Simulation summary

r²SCAN predicts that the (010) surface of BeAlSiO4(OH) (P21/c) (ending in BeOH over O, from the bulk band edges) has an E_vac − E_CBM of 1.00 eV.
r²SCAN predicts that the (100) surface of Fe3B2 (P4/mbm) (ending in Fe over B) has a magnetization integrated within the sphere around each topmost Fe atom of 2.34 μ_B.
r²SCAN gives a (0001)-oriented surface of hexagonal ZrMn6Sn6 intermetallic (P6/mmm) (top layer 2 Sn, then Sn) a vacuum work function of 4.51 eV.
r²SCAN+rVV10 gives tetragonal strontium iron carbide SrFeC (P4/nmm) a net magnetic moment μ of 0.00 Bohr magnetons per atom.